Calculated properties

Calculations on a neutral Ag vacancy (next to 2 Ag, 4 Cu, 2 Ni and 4 Sn) in Ag2Cu3NiSn2 (Pm) (32-atom cell) with HSE06 yield an electronic density of states near the Fermi level (within about 0.4 eV) of 0.292 states/eV per atom.

With DSH, we obtain for a neutral Ga-on-In antisite in Mg2In3GaO8 (R-3m) (56-atom cell) a calculated largest spacing between adjacent energy levels near the Fermi level of 5.060 eV and a calculated energy of the lowest unoccupied state relative to the highest occupied state of 5.060 eV.

Calculations on RuTlF6 (R-3m) with PBEsol yield a CBM effective mass of 2.11 mₑ.

With vdW-DF-cx, we obtain for the tetragonal Ag-Al compound Ag₅Al₄(110) surface (I4/mmm) (12.3-Å-thick slab) (remark: doubtful: it includes the strain energy of another functional's geometry) a surface energy per unit area of 1.27 J/m2.

With vdW-DF, we obtain for tetragonal Mg-La-Ir compound Mg₄LaIr₂ (P4₂/mnm) an electronic density of states near the Fermi level (within about 0.4 eV) of 0.406 states/eV per atom.

With r2SCAN, we obtain for cubic Ti-Pt-Sn compound Ti₆PtSn (Pm3̄) an electronic density of states near the Fermi level (within about 0.4 eV) of 1.060 states/eV per atom.

Calculations on neutral Vac_Hf (site 4 of 4) in monoclinic Hf₈CN₇ (P2/m) (32-site supercell) with HSE06 yield an electronic density of states near the Fermi level (within about 0.4 eV) of 0.196 states/eV per atom.

With r2SCAN, we obtain for the tetragonal Au-Zn-Al compound Au₅Zn₄Al(110) surface (P4/mmm) (8.9-Å-thick slab) a surface energy per unit area of 0.80 J/m2.

Calculations on neutral Vac_S in trigonal W₂SSeTe₂ (P3m1) (24 atoms per supercell, pure elements as reference) with rev-vdW-DF2 yield a ΔE_f of 4.04 eV.

With sX-LDA, we obtain for the cubic Mg-Zr-Rh-In compound MgZrRhIn(110) surface (F4̄3m) (9.3-Å-thick slab) (remark: doubtful) a WF of 3.89 eV.

Calculations on neutral Vac_Ti in cubic Ti-Mo-Mn compound TiMoMn₄ (F4̄3m) (24-site supercell) with HSE06 yield an electronic density of states near the Fermi level (within about 0.4 eV) of 0.809 states/eV per atom.

With HSE06, we obtain for Br_I in orthorhombic Li₃ClI₂ (Imm2) (1/10 substitution) a substitution energy of -0.61 eV.